Calculated properties

r2SCAN run on Ba2LaIr [R3m] finished: mean Bader atomic volume of barium = 51.7 Å^3, mean Bader atomic volume of lanthanum = 37.0 Å^3, mean Bader atomic volume of iridium = 40.0 Å^3
r2SCAN run on Ce3Na4PuS8 [R-3m] finished: mean Bader atomic volume of sodium = 9.7 Å^3, mean Bader atomic volume of cerium = 20.3 Å^3, mean Bader atomic volume of plutonium = 20.8 Å^3, mean Bader atomic volume of sulfur = 34.2 Å^3
r2SCAN run on CoPt2 [Cmcm] finished: mean Bader atomic volume of cobalt = 10.0 Å^3, mean Bader atomic volume of platinum = 16.3 Å^3
r2SCAN run on CaNiN [P42/mmc] finished: mean Bader atomic volume of calcium = 12.6 Å^3, mean Bader atomic volume of nickel = 17.6 Å^3, mean Bader atomic volume of nitrogen = 13.7 Å^3